DFT results

Ti2In5 in P4/mbm, Sn substituting for Ti, 1 in 8; r²SCAN; N(E) within ~0.4 eV of EF: 0.583 states/eV per atom
WMoS3Se, point defect Sb_Se in a sheet, 1 in 6; HSE06 (remark: doubtful: the cell isn't fully relaxed); substitutional energy: 2.39 eV
AuInTe2 (gold indium telluride) in Pccm, free-standing 2D crystal, 2 layers; HSE06+D3; calculated direct band gap: 2.310 eV
GaAlNP in P3m1, (11-20) surface, 5.2 Å film; WC; ionisation energy: 5.30 eV